Simulation summary

- Gd2O2BrCl [P4mm], 155Gd nuclear gamma resonance (NGR) spectrum: r²SCAN+rVV10 average isomer shift relative to the SmPd3 source 0.53 mm/s
- ordered Hg0.25Cd0.75Se [Pmn2_1]: r²SCAN+rVV10 V/N 28.6 Å³ per atom
- Fe2RuSi [F-43m]: r2SCAN meta-GGA dip position in the reflection spectrum 410 nm, dip reflectivity R_dip 45 %
- Zn2Sn [Imm2]: r2SCAN meta-GGA number of electrons in occupied 3d states per Zn atom 10, barycentre of the filled part of the Zn 3d band referenced to the Fermi energy -7.88 eV, number of electrons in occupied 5s states per Sn atom 1.8, barycentre of the filled part of the Sn 5s band referenced to the Fermi energy -7.15 eV, number of electrons in occupied 5p states per Sn atom 3.3, barycentre of the filled part of the Sn 5p band referenced to the Fermi energy -3.00 eV
- γ-Ce3Al: r2SCAN meta-GGA σ_abs/V for a small spherical nanoparticle in water at λ = 400–700 nm 13 μm²/μm³, σ_abs/V for a small spherical nanoparticle in water at λ = 700–1350 nm 3.7 μm²/μm³
- Cu(NO3)2·6H2O [P-1]: r²SCAN+rVV10 shifted to the HSE06 gap direct absorption onset at α = 1 μm⁻¹ 4.57 eV, computed absorption onset energy minus bandgap 0.04 eV, direct absorption onset at α = 10 μm⁻¹ 7.89 eV, direct contribution to the absorption coefficient at 589 nm 0.00 per μm, theoretical maximum power conversion efficiency of a 0.5 μm thick solar cell from direct absorption 0.0 %
- Hf3Cu2Zn3 [P-62m]: r2SCAN meta-GGA average Bader volume per Hf atom 15.1 Å3, average Bader volume per Cu atom 16.9 Å3, average Bader volume per Zn atom 18.1 Å3
- Cs6PbBr8 [R-3]: r²SCAN+rVV10 shifted to the HSE06 gap direct absorption onset at α = 1 μm⁻¹ 4.97 eV, computed absorption onset energy minus bandgap 0.02 eV, direct absorption onset at α = 10 μm⁻¹ 4.99 eV, direct contribution to the absorption coefficient at 589 nm 0.00 per μm, theoretical maximum power conversion efficiency of a 0.5 μm thick solar cell from direct absorption 0.0 %